Task: estimate the r²SCAN result for a complex of substitutional Sc on the Zn site and a Zn vacancy defect (Sc_{Zn}–Vac_{Zn}) in zinc oxide (ground-state configuration along the migration path) (remark: a rival form or path lies close; not checked against measurements).
Answer: relaxation volume in charge state -1 with the Fermi level at the valence band maximum -0.1 Å^3 and relaxation volume in charge state -1 with the Fermi level at the conduction band minimum -1.7 Å^3

Task: estimate the r²SCAN result for a complex of substitutional As on the Ge site and substitutional As on the Ge site (As_{Ge}–As_{Ge}) in rutile germanium dioxide (space group P42/mnm, no. 136) (energetically preferred configuration in each charge state) (remark: not checked against measurements).
Answer: relaxation volume ΔV_rel of the 0 charge state 9.5 Å^3, slope of the defect formation energy versus biaxial strain in the (001) plane (tensile positive) for charge state 0 -124 meV/% and strain coefficient of the formation energy for uniaxial stress along [100], tension positive, charge state q = 0 -33 meV/%

Task: estimate the r²SCAN result for Al on La's site next to N on O's site in hexagonal La2O3 (space group P-3m1) (in its lowest form at each charge) (remark: not checked against measurements).
Answer: relaxation volume in charge state +4 with the Fermi level at the valence band maximum 9.9 Å^3 and relaxation volume in charge state +4 with the Fermi level at the conduction band minimum 11.0 Å^3

Q: What does r²SCAN give for B on Si's site next to C on Si's site in 3C-SiC (space group F-43m) (in its lowest form at each charge) (remark: not checked against measurements)?
A: The relaxation volume ΔV_rel of the 0 charge state is -13.4 Å^3, the minimum dE_f/dε over defect orientations for biaxial tensile strain in the (001) plane, charge state 0 is 216 meV/%, the largest (most positive or least negative) strain derivative of the formation energy among defect orientations, (001) biaxial tension, q = 0 is 275 meV/%, the lowest slope of formation energy vs. tensile strain among defect orientations, uniaxial stress along [110], charge 0 is 71 meV/% and the dE_f/dε for uniaxial stress ∥ [110] (ε > 0 in tension, q = 0, max. over orientations) is 176 meV/%.

Q: What does DD-r2SCAN give for a complex of substitutional Be on the B site and a N vacancy defect (Be_{B}–Vac_{N}) in c-boron nitride (energetically preferred configuration in each charge state) (remark: not checked against measurements)?
A: The relaxation volume ΔV_rel of the 0 charge state is 0.5 Å^3, the slope of the defect formation energy versus biaxial strain in the (001) plane (tensile positive) for charge state 0 is -19 meV/%, the lowest slope of formation energy vs. tensile strain among defect orientations, uniaxial stress along [110], charge 0 is -24 meV/% and the dE_f/dε for uniaxial stress ∥ [110] (ε > 0 in tension, q = 0, max. over orientations) is 5 meV/%.

Task: estimate the HSE result for Ti on Hf's site next to interstitial H in HfSiO4 (space group I41/amd) (in its lowest form at each charge) (remark: the pair may not be bound; not checked against measurements).
Answer: relaxation volume in charge state -2 with the Fermi level at the valence band maximum 2.8 Å^3 and relaxation volume in charge state -2 with the Fermi level at the conduction band minimum -5.1 Å^3

Task: estimate the GGA-PBEsol result for interstitial Pt in MgO (space group Fm-3m) (in the lowest form on its migration path) (remark: not checked against measurements).
Answer: relaxation volume in charge state +2 with the Fermi level at the valence band maximum 35.6 Å^3 and relaxation volume in charge state +2 with the Fermi level at the conduction band minimum 55.1 Å^3

Q: What does HSE give for a complex of a P-on-In antisite and substitutional Sn on the In site (P_{In}–Sn_{In}) in indium phosphide (energetically preferred configuration in each charge state) (remark: the pair may not be bound)?
A: The relaxation volume in charge state +2 with the Fermi level at the valence band maximum is -7.6 Å^3, the relaxation volume in charge state +2 with the Fermi level at the conduction band minimum is 20.8 Å^3, the minimum dE_f/dε over defect orientations for biaxial tensile strain in the (001) plane, q = +2, E_F at the VBM is 16 meV/%, the (dE_f/dε_∥)_max over orientations, (001) biaxial strain, tension positive, q = +2, E_F = E_VBM is 38 meV/%, the minimum ∂E_form/∂ε over orientations, uniaxial tension along [110] with lateral relaxation, charge state +2, Fermi level at E_v is -30 meV/% and the maximum strain derivative of the defect formation energy over orientations, uniaxial tension along [110], charge state +2, Fermi level at the VBM is 47 meV/%.